Calculated properties

DFT-PBEsol gives CsRhS2 [R-3m] (remark: doubtful) a static dielectric constant ε0 of 14.0.
SCAN+rVV10 predicts that CdHg2Zn3Se6 [Pmm2] has a median photon energy of the optical transitions of 4.356 eV.
DFT-PBEsol predicts that La2Co17 [R-3m] has a calculated bandgap of 0.00 eV.
DFT-PBEsol predicts that Cu12Ga3Ge [Fmm2] has a volume of 12.1 Å^3/atom.
DFT-r2SCAN gives Ag4Ge2S4TeSe [Cm] ((001)-plane biaxial strain: +1%) an electron effective mass of 0.14 m₀.
DFT-PBEsol gives CaPtO3 [Cmcm] an electron effective mass of 1.03 m₀.
r2SCAN+D3(BJ) predicts that As3Se3O2 [I4/mmm] has a ΔEf of -0.30 eV atom⁻¹.
HSE12 gives Pb2NaCuS2F2 [P-4m2] a calculated bandgap of 2.45 eV.
DFT (LDA) gives ScGe3BiTe6 [R3m] (remark: doubtful: the average over energy may be far from the value at the Fermi level itself, and can even change the other way) a density of states within about 0.4 eV of the Fermi energy of 0.335 states/eV per atom.
DFT-HSE06 gives NaAuC2 [P4/mmm] ((001)-plane biaxial strain: -1%) a volume of 18.4 Å^3/atom.
DFT (LDA) gives Sc4S2TeSeCl4 [Cm] (remark: doubtful) an electron effective mass of 1.11 m₀.
AM05+SOC predicts that Mn2Co3Ge [P-3m1] has a calculated bandgap of 0.00 eV.
DFT-PBEsol predicts that Zn3PrBi2 [P-3m1] has a D_calc of 9.324 g/cm³, an average nearest-neighbour interatomic distance of 2.963 angstrom, a length of lattice vector a of 4.921 angstrom, a lattice parameter c of 6.412 angstrom and an average first-shell bond length around the Zn site of 3.111 angstrom.
SCAN gives TiAg [Pm-3m] (remark: doubtful) a net spin moment of 0.62 μ_B/atom.
DFT-HSE06 gives Co5PbGe [P4/mmm] (remark: doubtful: the cell isn't fully relaxed) a volume of 15.3 Å^3/atom.
DFT (LDA) predicts that CsCl-type IrAl (+2% [110] uniaxial strain) has a density of states within about 0.2 eV of the Fermi energy of 0.364 states/eV per atom, an average Fermi velocity of 3.795 10⁵ m/s, an energy difference ΔE with respect to the unstrained lattice of 5.727 meV per atom and an applied uniaxial stress (σ > 0 for tension) of 6.485 GPa.